Calculated properties

Task: estimate the PBEsol result for Zn2Mg2S3O (Cm).
Answer: highest Γ-point phonon frequency of the simulation cell 538.8 cm⁻¹ and mixing energy relative to MgZnS2 and MgZnO2 in the Cm structure 66.46 meV atom⁻¹

Q: What does PBEsol0+SOC give for CaSrBa2Se4 (Cmmm)?
A: The highest Γ-point phonon frequency of the simulation cell is 177.1 cm⁻¹ and the mixing energy relative to Ba3CaSe4 and Sr3CaSe4 in the Cmmm structure is 33.45 meV atom⁻¹.

Task: estimate the MACE-MPA-0 (machine-learned potential) result for GaPd (Pm-3m).
Answer: highest Γ-point phonon frequency of the simulation cell 177.6 cm⁻¹

Q: What does PBEsol give for Mn3ZnS2Te2 (Pm) (+1.2% shear strain between [001] and [010])?
A: The highest Γ-point phonon frequency of the simulation cell is 337.2 cm⁻¹, the highest spin magnetic moment among all atomic sites is 4.010 μ_B, the strain energy per atom is 0.068 meV atom⁻¹ and the σ_shear is 0.080 GPa.